Simulation summary

According to GGA-PBEsol, HfO2:Nd (Pca2₁, 6.25% cation-site substitution, 1.56% of O sites vacant for charge balance) (σ = 0, single SQS configuration, Hf30Nd2O63) has a ⟨ε^S⟩, static relative permittivity of 22.9, a clamped static relative permittivity along a (long axis) of 20.4, a static relative permittivity ε_r along the b axis at constant strain of 24.7 and a static k value along the polar c axis at fixed strain of 23.7.

According to r²SCAN+rVV10//rev-vdW-DF2, the reaction Hf(N(CH3)2)(NH3)* → Hf(N(CH3)2)(NH2)* + H* on Hf/N-terminated HfN(100) (remark: the same calculation in rev-vdW-DF2 missed its lab check; the program warned about an electronic state; the barrier may be too low, as DFT didn't follow the whole path) has an E_a from the adsorbed reactant of 0.19 eV.

According to PBEsol on HSE06 geometries, interstitial H next to interstitial O in beta-Si3N4 (P63/m) (charge 0, spin 1/2, about C1 symmetry, nucleus: O with 1 H at 0.97 Å, part of the defect and with the most spin) (remark: this charge is never the stable one) has a ¹⁷O Fermi contact term of -34.9 MHz, an electron–nuclear dipolar coupling constant T for ¹⁷O (A∥ = A_iso + 2T) of -88.7 MHz, a ¹⁷O quadrupolar coupling constant C_Q of 9.06 MHz and a spin density integrated over the atom's Voronoi cell of 0.512 electrons.

At the transition-state theory with Eckart tunneling on r²SCAN-D4//ωB97X-D3(BJ) level, the gas-phase reaction Ru(dmbd)(CO)2 + SiH3NHSiH3 → RuH(N(SiH3)2)(dmbd)(CO)2 (second reactant: a molecular model of an imide bridge; surface modeled: silicon nitride; dmbd: 2,3-dimethylbutadiene) (remark: not checked against measurements) shows a log10(k_∞/cm³ molecule⁻¹ s⁻¹) at 100 °C of -24.4, a log10(k_∞/cm³ molecule⁻¹ s⁻¹) at 200 °C of -22.8, a log10(k_∞/cm³ molecule⁻¹ s⁻¹) at 300 °C of -21.6 and a log10(k_∞/cm³ molecule⁻¹ s⁻¹) at 400 °C of -20.8.

At the HSE level, an N dangling bond (backed by three Al) with added H near the interface of Al2O3 on Al0.25Ga0.75N(0001) (Al2O3/Al0.25Ga0.75N interface 2, nitrogen-polar (000-1) orientation of the Al0.25Ga0.75N, 1.3 Å into the Al0.25Ga0.75N) (remark: one site in one model; a lower structure may be missing; not checked against measurements) shows a binding energy (positive if bound) relative to interstitial H 5.0 Å into the Al0.25Ga0.75N (Fermi level at the VBM of Al0.25Ga0.75N) of 1.11 eV, a binding energy (positive if bound) relative to interstitial H 5.0 Å into the Al0.25Ga0.75N (Fermi level at mid-gap of Al0.25Ga0.75N) of 3.28 eV and a binding energy (positive if bound) relative to interstitial H 5.0 Å into the Al0.25Ga0.75N (Fermi level at the CBM of Al0.25Ga0.75N) of 1.65 eV.

According to r²SCAN, an O atom (bonded to 1 In and 3 Zn; 3.87 Å from the defect) at interstitial H (charge +1; as a hydroxyl; nearest metals Zn at 2.4 Å, Zn at 2.5 Å, Zn at 2.6 Å, Zn at 2.6 Å and Zn at 2.7 Å) in a-In-Zn-O (cation ratio In:Zn = 1:5) (remark: such values missed their lab check; a learned potential made the glass; includes a lasting rearrangement of the glass) has a C_Q (e²qQ/h) of ¹⁷O of -1.51 MHz and a η_Q of 0.56.

According to r²SCAN + spin-orbit coupling + Boltzmann transport with a constant mean free path, Nb3S4 (P63/m) (r2SCAN structure) (remark: not checked against measurements) has a three-axis average of the transverse orbital MR at a field-mean free path product of 100 T nm of 1.8 %, a three-axis average of the transverse orbital MR at a field-mean free path product of 1000 T nm of 68 %, an ordinary (orbital) longitudinal magnetoresistance averaged over three axes at a field–mean-free-path product of 100 T nm of 0.96 % and an ordinary (orbital) longitudinal magnetoresistance averaged over three axes at a field–mean-free-path product of 1000 T nm of 27 %.

According to DD-r²SCAN, Mg on Hf's site next to N on O's site in monoclinic HfO2 (P21/c) (in its lowest form at each charge) (remark: not checked against measurements) has a relaxation volume of the defect with charge 0 of 1.7 Å^3.

According to r²SCAN+rVV10, the reaction Ru(tmm)(CO)3 → Ru(tmm)(CO)2* + CO* (Ru(tmm)(CO)3 = tricarbonyl(trimethylenemethane)ruthenium) at a full inhibitor layer of benzenethiol (bound by PhSH → C6H5S* + ½ H2; 2.8 per nm²) on TiN (100), bare (cell footprint 1.78 nm²) (remark: not checked against measurements; a higher saddle may lie on the way; from a constrained structure, not a true saddle; its electronic state is in doubt; other bonds change too) has a reaction barrier from the adsorbed state of 1.30 eV.

At the RPBE level, Au migration by the vacancy mechanism in α-Ti (P63/mmc) (path: the lowest for long-range travel within one plane, on Ti's site, paired with a vacancy of Ti) (remark: a rival form or path lies close; the same calculation in PBEsol missed its lab check) shows a lowest principal value of the migration dipole tensor, P_saddle − ⟨P_ground⟩ with the ground state averaged over its orientations (positive when it dilates the lattice) of -2.9 eV, a ΔP_2 (ΔP_1 ≤ ΔP_2 ≤ ΔP_3), principal values of the saddle-point elastic dipole minus the orientation-averaged ground-state dipole, positive = expansive of -0.7 eV and a maximum eigenvalue of the elastic dipole difference P_saddle − ⟨P_gs⟩, with ⟨ ⟩ the average over orientations (positive = expansive) of 7.3 eV.

According to ωB97X-D3(BJ), gaseous RuCl4⁻ (quartet, anion of: ruthenium tetrachloride) has a Ru partial atomic charge (Hirshfeld) of 0.37 e, a Hirshfeld charge on each Cl atom of -0.34 e, a Ru Hirshfeld spin population of 2.45 and a Hirshfeld spin on each Cl of 0.14.

At the r²SCAN+rVV10//rev-vdW-DF2 level, O-precovered Rh(111) (7.9 O per nm²) with adsorbed H2O (1.01 nm² of surface per periodic cell) (remark: the same calculation in rev-vdW-DF2 missed its lab check on clean surfaces; the layer rearranges into a higher form than its reference, and a lower one may exist; the search may have missed a lower arrangement of the layer; the slab's lower magnetic state isn't used) shows an adsorption energy, with more negative values meaning stronger binding of -0.60 eV and a change in E_ads with respect to the pristine surface (positive = less strongly bound) of 0.05 eV.

At the PBEsol + Boltzmann transport with a constant mean free path level, Ti8C5 (R-3m) (r²SCAN geometry) (remark: the same calculation in r2SCAN missed its lab check) shows a Hall carrier density at 295 K from the absolute value of the average Hall coefficient of 2.79 ×10²² cm⁻³ and a carrier Hall mobility normalised to a mean free path of 1 nm at 295 K of 0.628 cm²/(V s).

According to ωB97X-D3(BJ), gaseous SiH2(OEt)2⁺ (doublet, cation of: diethoxysilane) has a distance from central Si to ligand H of 1.475 angstrom, a shortest center-to-ligand Si-O distance of 1.602 angstrom, a center-to-ligand d_max(Si–O) of 1.761 angstrom, a θ(H–Si–H) of 115 deg, a smallest H–Si–O valence angle of 100 deg and a largest hydrogen–silicon–oxygen bond angle of 117 deg.

According to ωB97M-V//ωB97X-D3(BJ), the gas-phase dissociation ZnH(CF3)⁻ → Zn(CF3)⁻ + H (remark: not checked against measurements) has a ΔE_diss(0 K) of 1.88 eV.

At the PBEsol (partly with r²SCAN force constants) + T-matrix and Boltzmann transport level, a substitutional Sb impurity at the Ga site in α-Ga2O3 (charge state +2, free-carrier scattering neglected, defect concentration 1 × 10²⁰ cm⁻³, directionally averaged) (remark: the same calculation in r2SCAN missed its lab check on dopants that give free carriers; the defect's scattering is probably a little low) shows a lattice contribution to the thermal conductivity at 200 K of 23.5 W/(m·K), a lattice contribution to the thermal conductivity at 400 K of 10.4 W/(m·K) and a lattice contribution to the thermal conductivity at 600 K of 6.86 W/(m·K).

At the HSE06 on r²SCAN geometries level, an In atom (bonded to 4 O; 3.65 Å from the defect) at an O vacancy holding one H (charge -1; as H on metal; the missing O was bonded to 2 Ga and 2 Zn; nearest metals Ga at 1.3 Å, Zn at 1.8 Å, Zn at 2.0 Å, Zn at 3.1 Å and Ga at 3.6 Å) in amorphous multicomponent oxide with In, Ga and Zn cations in a mole ratio of 1:3:6 (remark: such values missed their lab check, which had only other elements; a learned potential made the glass; metals trap two of the electrons, and in HSE06 such forms are almost never as stable as charge +1; includes a lasting rearrangement of the glass) shows a ¹¹⁵In nuclear quadrupole coupling constant (C_Q) of -242 MHz.

According to HSE, a substitutional Ni impurity at the W site in 2H-WS2 (P6_3/mmc) (atoms exchanged with reservoirs of the pure elements) (remark: a hybrid suits this metal reservoir poorly; not checked against measurements) has a formation energy at the VBM for charge state 0 of 4.67 eV.

At the r²SCAN-D4/SMD//B3LYP-D4 with 12 explicit outer waters level, the ionization equilibrium [Ge(OH)4] + H2O ⇌ H⁺ + [Ge(OH)5]⁻ in water (remark: the same calculation in ωB97M-V/SMD missed its lab check; the method's mean absolute error on like measurements is 2.6 log units) shows a pK_a at 25 °C of 6.7.

According to ωB97M-V//ωB97X-D3(BJ), the gas-phase dissociative electron attachment e⁻ + Ir(NMe2)2 → Ir(NMe2)⁻ + NMe2 (remark: not checked against measurements) has a thermochemical threshold at 0 K of 2.47 eV.

According to PBE0-D3(BJ)//ωB97X-D3(BJ), electron attachment to an isolated MoF3(NH2) molecule with dissociation into neutral MoF3 and the NH2⁻ anion (remark: not checked against measurements) has a thermochemical threshold at 0 K of 2.32 eV.

According to PBEsol + dilute-defect thermodynamics, a native Ti interstitial in TiSi (Pnma) (displacing one Si atom from its lattice site) (remark: not checked against measurements; it's magnetic in only some functionals) has a low-T effective defect formation energy, E_f^eff, for the on-stoichiometry crystal of 5.82 eV.

According to HSE06 on r²SCAN geometries, a Zn atom (bonded to 4 O at 1.91 to 2.02 Å) in InGaZnO4 in the amorphous state (non-defective cell, melt-quench realization 3) (remark: such values missed their lab check; a learned potential made the glass) has a ⁶⁷Zn quadrupolar coupling constant C_Q of 13.9 MHz.

According to r²SCAN-D4//ωB97X-D3(BJ), gaseous tBuNHNH2 (name: tert-butylhydrazine) (remark: this method's mean absolute error is over its lab check's limit) has an IE_v of 8.64 eV.

According to RPBE//r²SCAN+rVV10, the reaction Al* + 3 F* + 2 pyridine(g) → Al vacancy + AlF3(py)2(g) (py = pyridine) at a top Al atom (originally bonded to 4 F and 2 O) on amorphous AlOF (in a rebuilt form of the surface, 1.39 nm² cell) (remark: not checked against measurements; one site of one small amorphous model) has an energy of the overall reaction per atom removed of 1.11 eV.

According to rev-vdW-DF2, the surface reaction of acac ligands with adsorbed H2O to adsorbed Hacac and OH on Ir(111) (Hacac: acetylacetone (enol), acac: acetylacetonate) (remark: this method missed its lab check; the top lies below the separated reactants or products) has an activation barrier from reactants adsorbed at infinite separation of 0.17 eV.

At the r²SCAN level, the recoil ejection of SiH from the surface of hydrogen-terminated silicon (110) surface with one H on each topmost atom (kick 25° from the outward normal at a random open azimuth to the group SiH as a whole, which has 3 Si-Si bonds to the surface and whose Si lies 1.22 Å below the highest atom, 1.25 nm² cell at 0 K) (remark: Bader's method divides the host's own bonds unreliably) shows an atoms-in-molecules (AIM) charge on the kicked Si before the impulse of 0.54 e and a mean partial charge from Bader analysis on the silicon attached to it before momentum transfer of 0.49 e.

At the r²SCAN+rVV10 level, the reaction [C11H19O2]* + Mo(CO)6 → [C11H19O2]Mo(CO)5* + CO at a full inhibitor layer of 2,2,6,6-tetramethyl-3,5-heptanedione (enol) (bound by Hthd + OH* → C11H19O2* + H2O; 1.4 per nm²) on amorphous SiO2 with 4.1 OH/nm² (cell footprint 1.45 nm²) (remark: an unconfirmed saddle; one patch of a glass that a learned potential made; the reference layer relaxed to a lower form; the slab has a lower form) shows a reacting Mo-O distance at the transition state of 2.70 angstrom and a reacting Mo-C distance at the transition state of 2.74 angstrom.

At the PBE0-D3(BJ)//ωB97X-D3(BJ) level, an intermediate of the gas-phase ligand exchange IrCp(CO)2 + AlCl3 → IrCl(CO)2 + AlCpCl2 (spin singlet, original and newly formed bonds coexisting) (remark: not checked against measurements) shows a H − H(separated reactants) at 298 K of -24.9 kJ/mol.

According to ωB97M-V/C-PCM//B3LYP-D4, the aqueous cleavage of the B-O bond of B(OH)2-OPO(OH)2 (a cluster model of borophosphosilicate glass) by acid hydrolysis with H3O⁺ (microsolvated by 3 extra waters, 1 mol/L etchant, associative route) (remark: this method missed its lab check; probably too high, as the hydronium must stay beside the bond) has a free energy of the pre-reaction complex with respect to the isolated reactants at 25 °C of 18.4 kJ/mol, a ΔG‡(TS1) vs. separated reactants (B–O formation, 25 °C) of 47.3 kJ/mol, a Gibbs free energy at 25 °C of adduct intermediate Int1 referenced to the infinitely separated reactants of 44.3 kJ/mol, a ΔG(separated reactants → adduct Int2) at 25 °C of 53.9 kJ/mol, a G_rel of the 3rd TS (B-O bond-breaking step, T = 25 °C, zero at isolated reactants) of 52.5 kJ/mol and a ΔG_PC relative to isolated reactants (T = 25 °C) of 8.0 kJ/mol.

At the optB88-vdW//r²SCAN+rVV10 level, the reaction [C5H7O2]* + Mo(C6H6)2 → [C5H7O2]Mo(C6H6)* + C6H6 at a full inhibitor layer of acetylacetone (enol) (bound by Hacac → C5H7O2* + ½ H2; 3.3 per nm²), less one molecule per cell, on bare (110) face of molybdenum (cell footprint 1.54 nm²) (remark: not checked against measurements; a structure isn't fully relaxed; from a constrained structure, not a true saddle; the constraint may raise the top) shows an apparent activation energy relative to the separated reactants of 1.56 eV.

At the r²SCAN+rVV10 level, F adsorbed on clean Cu(111), coverage 4.6 nm⁻² (simulation cell with a 0.66 nm² cross-section parallel to the surface) (remark: from a provisional projection) shows an average F-Cu ICOHP for added F at an fcc hollow site bonded to 3 Cu of -1.07 eV and an average order of the F–Cu bonds as given by ICOBI for added fluorine occupying an fcc hollow and attached to 3 Cu of 0.11.